Simulation summary

With PBEsol on HSE06 geometries, we obtain for a nearest-neighbor S_N–Zr_Al pair in wurtzite AlN in P6_3mc, #186 (charge 0, spin 1, about C3v symmetry, nucleus: Al with 4 N at 1.83 to 1.91 Å, 3.2 Å from the atom with the most spin, mean of 6 alike) (remark: the sign means little, as η is near 1) a ²⁷Al CQ of -3.60 MHz.
With r2SCAN on HSE06 geometries, we obtain for Ca on Al's site in α-Al2O3 in R-3c (charge 0, spin 1/2, about C1 symmetry, nucleus: Al with 6 O at 1.84 to 2.00 Å, 1.87 Å from the atom with the most spin) (remark: the sign means little, as η is near 1) a ²⁷Al CQ of -2.13 MHz.